DFT results

Task: estimate the r2SCAN+rVV10 shifted to the HSE06 gap result for monoclinic C4H10Cl4S2Te [#4].
Answer: static refractive index n(0) 2.05, electronic part of the relative permittivity (ε_el) 4.22, n at 589 nm 2.20, Δn (long-wavelength limit) 0.093, 589 nm birefringence 0.181 and Abbe's number 7.7

Q: What does r2SCAN+rVV10 give for Ba3Sc2Bi4 [C2/m]?
A: The g(E_F) is 0.19 per eV per atom.

Task: estimate the r2SCAN+rVV10 result for monoclinic Na2ThPuSe4 [#10].
Answer: net magnetization 0.0 Bohr magnetons per atom

Task: estimate the r2SCAN result for tetragonal CaMg8Ag4 [#139].
Answer: worst-axis ρ_0λ 15.1 ×10⁻¹⁶ Ω m²

Task: estimate the r2SCAN result for Y2InN [P63/mmc].
Answer: Y-site V_zz 1.63 ×10²¹ V/m², EFG asymmetry parameter η at the Y site 0.00, In-site V_zz -31.4 ×10²¹ V/m², EFG asymmetry parameter η at the In site 0.00, magnitude of C_Q(In) 586 MHz and In NQR frequency ν_NQR (highest line) 97.6 MHz

Task: estimate the r2SCAN result for monoclinic Li2GeSe3 [#9].
Answer: volume per atom 24 A^3/atom

Task: estimate the r2SCAN result for tetragonal Sc3Ir2In [#123].
Answer: lightness in the CIE L*a*b* color space 75, a* 4, b* value 7 and C* (CIELAB color) 9

Q: What does r2SCAN give for rhombohedral RbClF6 [#148]?
A: The NN Cl–F separation is 1.80 Å and the NN Rb–F separation is 2.98 Å.

Q: What does r2SCAN+U give for triclinic Cs2Np3O8(SeO3)2 [#2]?
A: The NN Se–O separation is 1.69 Å, the NN Np–O separation is 1.77 Å and the NN Cs–O separation is 3.02 Å.

Q: What does r2SCAN give for orthorhombic Sr3In9Ge2 [#71]?
A: The Ge 4p PDOS per atom integrated over occupied states is 2.7 and the occupied Ge 4p band centre relative to E_F is -2.95 eV.

Q: What does r2SCAN give for tetragonal Sr2PdPt4Ge3 [#115]?
A: The bulk modulus K is 113 GPa.

Task: estimate the r2SCAN+rVV10 result for monoclinic CsAlP2Se3S4 [#5].
Answer: m_e* (15° from a*) 0.68 m₀, electron effective mass along b 1.3 m₀ and effective electron mass at 15° to the c direction 3.0 m₀